Simulation summary

1. amorphous HfO$_2$ with 6.7 OH groups/nm², surface Hf atom (bonded to 6 O, and to N of the adsorbate; 3.1 Å below the adsorbate-free surface's top heavy atom) beside the adsorbed product of the step O-H* + O-Hf(C5H5)(NMe2)2* → (O)2Hf(C5H5)(NMe2)* + HNMe2 (earlier: HfCp(NMe2)3 binds at O-H and loses NMe2 as HNMe2), areal coverage of 0.84 per square nanometer: r2SCAN on r2SCAN+rVV10 geometries (remark: one small patch, and a learned potential made the glass; the product may have lower forms) initial-state Bader charge of Hf (no core hole) 2.65 e, final-state partial charge on Hf from Bader analysis, including the charge of the core hole 2.77 e
2. amorphous HfO2 between TiN(001) electrodes, Hf atom (bonded to 2 N at 2.01 to 2.15 Å and 4 O at 2.08 to 2.25 Å; bonded to the added N; 2.2 Å into the amorphous HfO2 from the electrode's outer plane) at N on O's site (2.4 Å into the amorphous HfO2 from the electrode's outer plane) in a stack: DFT (r2SCAN) (remark: one small model of the interface; the stack has a lower, rebuilt form; includes a wider rearrangement of the stack) ground-state atoms-in-molecules (AIM) charge on Hf 2.48 e, increase in electron population on the core-hole atom from states within about 1 eV of the Fermi energy 0.41
3. hydroxylated hexagonal La$_2$O$_3$(0001) surface at a coverage of 10.0 OH nm⁻², Hf atom (in C4H13HfN2O; bonded to O and 2 N, and to 3 O of the surface) of the adsorbed product of the step O-Hf(NMe2)3* + H2O → O-Hf(NMe2)2(OH)* + HNMe2 (earlier: Hf(NMe2)4 binds at O-H and loses NMe2 as HNMe2), areal coverage of 0.83 per square nanometer: r2SCAN on r2SCAN+rVV10 geometries (remark: one of several forms of this termination; the surface is metastable, as it has a lower form; the product may have lower forms; a little less sure, as it converged slowly) final-state partial charge on Hf from Bader analysis, including the charge of the core hole 2.63 e, gain in QTAIM electron population of the adsorbate due to the core hole (exaggerates the charge transfer) 0.38